DFT results

HfPbGe2O8 in Cmm2 | PBEsol | directionally averaged hole effective mass (harmonic mean): 1.788 m_0 | G_VRH: 93.56 GPa | modulus of elasticity (Hill average): 241.9 GPa | polycrystalline Poisson's ratio ν (Hill average): 0.293 | v_L (polycrystal): 6.282 km/s